Simulation summary

orthorhombic BaSrRu₂O₆ (barium strontium ruthenium oxide) [Amm2], neutral V_O (site 3 of 4), 30-atom supercell, elemental reference states
functional: MACE-MPA-0 (machine-learned potential)
formation enthalpy: 3.55 eV